Task: estimate the rev-vdW-DF2//r2SCAN+rVV10 result for the reaction Hf(NMe2)4 → Hf(NMe2)3* + NMe2* (Hf(NMe2)4 = tetrakis(dimethylamido)hafnium) at a full inhibitor layer of ethanol (bound by EtOH → C2H5O* + ½ H2; 4.7 per nm²), less one molecule per cell, on pristine Cu(111) (lateral cell area: 1.48 nm²) (remark: not checked against measurements; an unconfirmed saddle; the inhibitors move aside, over an unknown barrier).
Answer: TS energy relative to separated reactants 0.33 eV and activation energy from the adsorbed state 0.91 eV

Task: estimate the rev-vdW-DF2//r2SCAN+rVV10 result for the reaction N-H* + Ru(EtCp)2 → N-Ru(EtCp)* + EtCpH (Ru(EtCp)2 = bis(ethylcyclopentadienyl)ruthenium) at a full inhibitor layer of butanoic acid (bound by nPrCOOH + NH2* → C4H7O2* + NH3; 4.3 per nm²) on amorphous Si3N4 film surface with NH2 and NH site densities of 4.3 and 4.3 nm⁻², respectively (lateral cell area: 1.16 nm²) (remark: not checked against measurements; from a constrained structure, not a true saddle; its edge-sharing tetrahedra may be unusually reactive; one patch of a glass that a learned potential made; the slab has a lower form).
Answer: TS energy relative to separated reactants 5.59 eV, activation energy from the adsorbed state 6.33 eV and ETS(inhibited) − ETS(uninhibited), each at its best site 3.97 eV

Q: What does rev-vdW-DF2//r2SCAN+rVV10 give for the reaction [C5H7O2]* + Ru(EtCp)2 → EtCp* + [C5H7O2]Ru(EtCp)* (Ru(EtCp)2 = bis(ethylcyclopentadienyl)ruthenium) at a full inhibitor layer of acetylacetone (enol) (bound by Hacac + OH* → C5H7O2* + H2O; 3.0 per nm²) on hydroxylated monoclinic ZrO2(-111), with 4.5 bridging OH per nm² (1.33 nm² cell) (remark: not checked against measurements; from a constrained structure, not a true saddle)?
A: The TS energy relative to separated reactants is 5.54 eV and the activation energy from the adsorbed state is 6.15 eV.

Q: What does optB88-vdW//r2SCAN+rVV10 give for the reaction [C4H7O2]* + Ru(tmm)(CO)3 → [C4H7O2]Ru(tmm)(CO)2* + CO (Ru(tmm)(CO)3 = tricarbonyl(trimethylenemethane)ruthenium) at a full inhibitor layer of butanoic acid (bound by nPrCOOH + OH* → C4H7O2* + H2O; 3.4 per nm²) on amorphous SiO2 with 4.1 OH per nm² (1.45 nm² cell) (remark: not checked against measurements; an unconfirmed saddle; one patch of a glass that a learned potential made; the slab has a lower form)?
A: The TS energy relative to separated reactants is 1.00 eV and the activation energy from the adsorbed state is 1.94 eV.

Task: estimate the r2SCAN+rVV10 result for the reaction MoO2Cl2 → MoO2Cl* + Cl* at a full inhibitor layer of aniline (bound by aniline → aniline*; 1.8 per nm²) on pristine Pt(111) (lateral cell area: 1.67 nm²) (remark: not checked against measurements; an unconfirmed saddle).
Answer: TS energy relative to separated reactants -1.63 eV and ETS(inhibited) − ETS(uninhibited), each at its best site -0.04 eV

Q: What does optB88-vdW//r2SCAN+rVV10 give for the reaction aniline → NHPh* + H* (by N-H scission, with further changes of bonds) on clean C54-TiSi2(001) (lateral cell area: 1.57 nm²) (remark: r2SCAN+rVV10 missed its lab check on barriers; other bonds change too; the slab has a lower form)?
A: The TS energy relative to separated reactants is -0.70 eV.

Q: What does PBE0-D3(BJ) on r2SCAN+rVV10 geometries give for the reaction Si-H + NH3 → Si-NH2 + H2 of one molecule with one Si-H bond in hydrogenated amorphous silicon carbon nitride (SiCN:H) with 39 at.% H (model composition Si36N22C28H54) (for one typical Si–H bond of length 1.49 Å, with Si bound to 1 H and 3 C and the departing H bound to 1 Si) (remark: barely checked against measurements; the glass is a bond-switching model; probably about 0.2 eV too low, to judge by coupled cluster on molecules)?
A: The ΔE‡ (relative to the separated gas molecule and glass) is 1.66 eV and the energy barrier relative to the most stable pre-reaction complex at the bond is 1.76 eV.

Q: What does r2SCAN+rVV10 give for the reaction [C6H6N]* + Ru(tmm)(CO)3 → [C6H6N]Ru(tmm)(CO)2* + CO (Ru(tmm)(CO)3 = tricarbonyl(trimethylenemethane)ruthenium) at a full inhibitor layer of aniline (bound by aniline → C6H6N* + ½ H2; 4.5 per nm²) on bare TiN(100) (1.78 nm² cell) (remark: not checked against measurements; from a constrained structure, not a true saddle)?
A: The TS energy relative to separated reactants is 5.30 eV.

Q: What does optB88-vdW//r2SCAN+rVV10 give for the reaction MoOCl4 → MoOCl3* + Cl* at a full inhibitor layer of bis(dimethylamino)dimethylsilane (bound by SiMe2(NMe2)2 → SiC6H17N2* + ½ H2; 2.0 per nm²), less one molecule per cell, on bare Mo(110) (1.54 nm² cell) (remark: not checked against measurements)?
A: The TS energy relative to separated reactants is -5.98 eV and the activation energy from the adsorbed state is 0.05 eV.

Task: estimate the r2SCAN on r2SCAN+rVV10 geometries result for the reaction Si-C + H2 → Si-H + H-C of one molecule with one Si-C bond in hydrogenated amorphous silicon carbide (SiC:H) with 42% H (modelled as Si40C44H60) (at one 1.89 Å bond picked as typical, with the attacked Si bonded to 4 C, and the leaving C to 2 H and 2 Si at angles of 105°, 107° and 115° to the bond) (remark: barely checked against measurements; the glass is a bond-switching model; probably about 0.2 eV too low, to judge by coupled cluster on molecules; the highest of 2 saddles).
Answer: ΔE‡ (relative to the separated gas molecule and glass) 3.09 eV and energy barrier relative to the most stable pre-reaction complex at the bond 3.02 eV

Task: estimate the optB88-vdW//r2SCAN+rVV10 result for the reaction O-H* + MoCl5 → O-MoCl4* + HCl at a full inhibitor layer of butyltrihydroxysilane (bound by Si(nBu)(OH)3 + OH* → SiC4H11O3* + H2O; 3.6 per nm²), less one molecule per cell, on amorphous Al2O3 surface with an OH density of 7.2 nm⁻² (lateral cell area: 1.11 nm²) (remark: not checked against measurements; an unconfirmed saddle; one patch of a glass that a learned potential made; the reference layer relaxed to a lower form; the slab has a lower form).
Answer: TS energy relative to separated reactants -1.12 eV, activation energy from the adsorbed state 0.28 eV and ETS(inhibited) − ETS(uninhibited), each at its best site 0.10 eV

Q: What does optB88-vdW//r2SCAN+rVV10 give for the reaction [C2H5O]* + RuCp2 → C5H5* + [C2H5O]Ru(C5H5) (RuCp2 = bis(cyclopentadienyl)ruthenium) at a full inhibitor layer of ethanol (bound by EtOH → C2H5O* + ½ H2; 5.7 per nm²) on bare Ru(0001) (1.57 nm² cell) (remark: not checked against measurements; a lower path may exist; from a constrained structure, not a true saddle)?
A: The TS energy relative to separated reactants is 2.95 eV.

Task: estimate the rev-vdW-DF2//r2SCAN+rVV10 result for the reaction O-H* + Hf(OtBu)4 → O-Hf(OtBu)3* + tBuOH (Hf(OtBu)4 = tetrakis(tert-butoxo)hafnium) at a full inhibitor layer of butanethiol (bound by BuSH + OH* → C4H9S* + H2O; 3.3 per nm²) on amorphous HfO2 surface with an OH density of 6.7 nm⁻² (lateral cell area: 1.19 nm²) (remark: not checked against measurements; a surface atom is drawn up, over an unknown barrier; an unconfirmed saddle; one patch of a glass that a learned potential made).
Answer: TS energy relative to separated reactants 0.83 eV and ETS(inhibited) − ETS(uninhibited), each at its best site 2.33 eV

Q: What does rev-vdW-DF2//r2SCAN+rVV10 give for the reaction Mo(NtBu)2(NMe2)2 → Mo(NtBu)2(NMe2)* + NMe2* (Mo(NtBu)2(NMe2)2 = bis(tert-butylimido)bis(dimethylamido)molybdenum) at a full inhibitor layer of butylphosphonic acid (bound by BuPO3H2 → PC4H10O3* + ½ H2; 5.4 per nm²), less one molecule per cell, on pristine W(110) (lateral cell area: 1.48 nm²) (remark: not checked against measurements; from a constrained structure, not a true saddle; its electronic state is in doubt; the inhibitors move aside, over an unknown barrier; the reference layer relaxed to a lower form)?
A: The TS energy relative to separated reactants is 9.25 eV, the activation energy from the adsorbed state is 9.85 eV and the ETS(inhibited) − ETS(uninhibited), each at its best site is 14.00 eV.

Task: estimate the rev-vdW-DF2 on r2SCAN+rVV10 geometries result for the reaction Si-O + HF → Si-F + H-O of one molecule with one Si-O bond in boron-doped amorphous silica (4 B per 15 Si, Si30B8O72 supercell) (one bond chosen as representative, 1.61 Å long, coordination 4 O at the attacked Si and 2 Si at the leaving O, angle at that O 148°) (remark: barely checked against measurements; the glass is a bond-switching model; probably about 0.2 eV too low, to judge by coupled cluster on molecules).
Answer: ΔE‡ (relative to the separated gas molecule and glass) 0.95 eV and energy barrier relative to the most stable pre-reaction complex at the bond 1.34 eV

Task: estimate the r2SCAN on r2SCAN+rVV10 geometries result for the reaction Hf-O + H2O → Hf-OH + H-O of one molecule with one Hf-O bond in amorphous HfSiO4 network (for one 2.24 Å bond chosen as representative, with 6 O around the Hf under attack and 1 Si plus 2 Hf around the leaving O, at 104° and 127° to the bond) (remark: barely checked against measurements; a learned potential made the glass; other bonds change too; probably about 0.2 eV too low, to judge by coupled cluster on molecules; the search is unsure in glasses with a metal; the attacked bond doesn't fully break).
Answer: ΔE‡ (relative to the separated gas molecule and glass) 0.49 eV